{"formula": "Rb2W2O7", "sg": "P21/c", "xc": "an optimally tuned hybrid (PBE-based, with a spin-orbit correction)", "calculated difference between the minimum direct gap and the fundamental gap with the optimally tuned hybrid functional [eV]": 0.56}
{"formula": "silver zinc gallium sulfide AgZn₂GaS₄", "sg": "I-42m", "xc": "an optimally tuned hybrid (PBE-based, with a spin-orbit correction)", "calculated difference between the minimum direct gap and the fundamental gap with the optimally tuned hybrid functional [eV]": 0.00}
{"formula": "delafossite CuYO₂", "sg": "R-3m", "xc": "an optimally tuned hybrid (PBE-based, with a spin-orbit correction)", "calculated difference between the minimum direct gap and the fundamental gap with the optimally tuned hybrid functional [eV]": 0.09}
{"formula": "chalcopyrite zinc silicon diarsenide", "sg": "I-42d", "xc": "an optimally tuned hybrid (PBE-based, with a spin-orbit correction)", "calculated difference between the minimum direct gap and the fundamental gap with the optimally tuned hybrid functional [eV]": 0.00}
{"formula": "Ga₈O₁₈B₄", "sg": "Cm", "xc": "an optimally tuned hybrid (PBE-based, with a spin-orbit correction)", "calculated difference between the minimum direct gap and the fundamental gap with the optimally tuned hybrid functional [eV]": 0.02}
{"formula": "La₂SeS₂", "sg": "P-3m1", "xc": "an optimally tuned hybrid (PBE-based, with a spin-orbit correction)", "calculated difference between the minimum direct gap and the fundamental gap with the optimally tuned hybrid functional [eV]": 0.19}
{"formula": "ferroelectric lithium metatantalate", "sg": "R3c", "xc": "an optimally tuned hybrid (PBE-based, with a spin-orbit correction)", "calculated difference between the minimum direct gap and the fundamental gap with the optimally tuned hybrid functional [eV]": 0.02}
{"formula": "4H-SnS2", "sg": "P63mc", "xc": "an optimally tuned hybrid (PBE-based, with a spin-orbit correction)", "calculated difference between the minimum direct gap and the fundamental gap with the optimally tuned hybrid functional [eV]": 0.29}
{"formula": "silver indium telluride AgIn₅Te₈", "sg": "P-42m", "xc": "an optimally tuned hybrid (PBE-based, with a spin-orbit correction)", "calculated difference between the minimum direct gap and the fundamental gap with the optimally tuned hybrid functional [eV]": 0.00}
{"formula": "LuYO₄", "sg": "Cm", "xc": "an optimally tuned hybrid (PBE-based, with a spin-orbit correction)", "calculated difference between the minimum direct gap and the fundamental gap with the optimally tuned hybrid functional [eV]": 0.16}
{"formula": "Cd₂CaSe₂S", "sg": "Cmc2₁", "xc": "an optimally tuned hybrid (PBE-based, with a spin-orbit correction)", "calculated difference between the minimum direct gap and the fundamental gap with the optimally tuned hybrid functional [eV]": 0.00}